Simulation summary

Task: estimate the rev-vdW-DF2 result for the reaction CoCp(CO)2* → Co(CO)2* + (Cp)* on Si-terminated CoSi2(111) precovered with 5.4 CH3 per nm² (1.49 nm² surface supercell) (remark: the surface itself rearranges; DFT didn't follow the whole path).
Answer: r(Co···C) of the scissile bond in the transition structure 2.71 angstrom, rigid-slab imaginary frequency at the first-order saddle point, given as a positive number 62 cm-1, q<sub>Bader</sub>(ads) at the TS -0.84 e and ZPE difference between transition state and initial state -0.03 eV

Q: What does rev-vdW-DF2 give for the Co(CH<sub>2</sub>CHCH<sub>2</sub>)(CO)<sub>3</sub>* + O* → Co(CH<sub>2</sub>CHCH<sub>2</sub>)(CO)<sub>2</sub>* + CO<sub>2</sub>* step on the (0001) surface of Co (remark: the saddle is only one stage's, and another may be higher; DFT didn't follow the whole path)?
A: The r(Co···C) of the scissile bond in the transition structure is 1.91 angstrom, the d(C–O) at the transition state for the incipient bond is 1.71 angstrom, the rigid-slab imaginary frequency at the first-order saddle point, given as a positive number is 397 cm-1, the q<sub>Bader</sub>(ads) at the TS is -1.74 e and the ZPE difference between transition state and initial state is 0.01 eV.